Within HSE06, the Si_Hf–W_Hf center in monoclinic hafnium dioxide (net magnetization 1 μB (q = +1), 2 μB (q = 0), metastable geometry for q = +1) (remark: such values missed their lab check) is found to have a ΔE_rel at q = +1, initial geometry q = 0 of 0.90 eV, a Huang-Rhys parameter for charge state +1, from the relaxed geometry of charge state 0 of 18, an effective phonon energy at charge +1, +1/0 configuration coordinate of 43 meV, a ΔE_rel at q = 0, initial geometry q = +1 of 0.93 eV, a Huang-Rhys parameter for charge state 0, from the relaxed geometry of charge state +1 of 19 and an effective phonon energy at charge 0, +1/0 configuration coordinate of 42 meV. A Cu_Hf center in zircon-type hafnium(IV) silicate (net spin moment: 3 μB for charge 0, 2 μB for charge -1) was studied in r2SCAN (remark: the same atoms are lower as another defect; the spin is unsure; from an extrapolated curve; such values missed their lab check), where its ΔE_rel at q = 0, initial geometry q = -1 equals 0.56 eV and its Huang-Rhys parameter for charge state 0, from the relaxed geometry of charge state -1 equals 13. A P_S center in sphalerite (zinc(II) sulfide) (net spin moment: 0 μB for charge +3, 1 μB for charge +2) was studied in HSE06 (remark: it has rearranged away from the named sites; one charge is never the lowest (negative U); such values missed their lab check), where its ΔE_rel at q = +2, initial geometry q = +3 equals 2.26 eV. Within r2SCAN, the Si_N–H_i center in beta-trisilicon tetranitride (N site surrounded by 3 Si atoms averaging 1.74 Å away, m_tot(q = -1) = 1 μB, m_tot(q = -2) = 0 μB, q = -2 not in its ground-state configuration) (remark: one charge is never the lowest (negative U); the pair isn't bound at some charges; such values missed their lab check) is found to have a ΔE_rel at q = -1, initial geometry q = -2 of 1.06 eV, a Huang-Rhys parameter for charge state -1, from the relaxed geometry of charge state -2 of 28, an effective phonon energy at charge -1, -1/-2 configuration coordinate of 32 meV, a ΔE_rel at q = -2, initial geometry q = -1 of 1.02 eV, a Huang-Rhys parameter for charge state -2, from the relaxed geometry of charge state -1 of 28 and an effective phonon energy at charge -2, -1/-2 configuration coordinate of 31 meV. Within HISS, the P_Si–Sn_Si center in alpha-quartz silicon(IV) oxide (net magnetization 1 μB (q = 0), 0 μB (q = -1), metastable geometry for q = -1) (remark: such values missed their lab check) is found to have a ΔE_rel at q = 0, initial geometry q = -1 of 1.63 eV, a Huang-Rhys parameter for charge state 0, from the relaxed geometry of charge state -1 of 58, an effective phonon energy at charge 0, 0/-1 configuration coordinate of 23 meV, a ΔE_rel at q = -1, initial geometry q = 0 of 1.70 eV, a Huang-Rhys parameter for charge state -1, from the relaxed geometry of charge state 0 of 61 and an effective phonon energy at charge -1, 0/-1 configuration coordinate of 23 meV. Pt on Al's site in wurtzite AlN (space group P63mc) (net spin 1 μB at charge -2 and 0 μB at charge -3) was studied in DD-r2SCAN (remark: such values missed their lab check), where its ΔE_rel at q = -2, initial geometry q = -3 equals 1.03 eV, its Huang-Rhys parameter for charge state -2, from the relaxed geometry of charge state -3 equals 60, its effective phonon energy at charge -2, -2/-3 configuration coordinate equals 14 meV, its ΔE_rel at q = -3, initial geometry q = -2 equals 1.02 eV, its Huang-Rhys parameter for charge state -3, from the relaxed geometry of charge state -2 equals 47 and its effective phonon energy at charge -3, -2/-3 configuration coordinate equals 18 meV. A N_O center in monoclinic zirconium oxide (O site surrounded by 3 Zr atoms averaging 2.09 Å away, m_tot(q = +3) = 0 μB, m_tot(q = +2) = 1 μB, q = +3 not in its ground-state configuration) was studied in DD-r2SCAN (remark: one charge is never the lowest (negative U); a lower electronic state was found; such values missed their lab check), where its ΔE_rel at q = +3, initial geometry q = +2 equals 1.26 eV, its Huang-Rhys parameter for charge state +3, from the relaxed geometry of charge state +2 equals 29, its effective phonon energy at charge +3, +3/+2 configuration coordinate equals 38 meV, its ΔE_rel at q = +2, initial geometry q = +3 equals 1.48 eV, its Huang-Rhys parameter for charge state +2, from the relaxed geometry of charge state +3 equals 32 and its effective phonon energy at charge +2, +3/+2 configuration coordinate equals 42 meV. Within HSE06, interstitial H next to interstitial N in wurtzite GaN (space group P63mc) (net spin 1 μB at charge +1 and 0 μB at charge 0) (remark: such values missed their lab check) is found to have a ΔE_rel at q = +1, initial geometry q = 0 of 0.96 eV, a Huang-Rhys parameter for charge state +1, from the relaxed geometry of charge state 0 of 24, an effective phonon energy at charge +1, +1/0 configuration coordinate of 36 meV, a ΔE_rel at q = 0, initial geometry q = +1 of 0.82 eV, a Huang-Rhys parameter for charge state 0, from the relaxed geometry of charge state +1 of 20 and an effective phonon energy at charge 0, +1/0 configuration coordinate of 36 meV.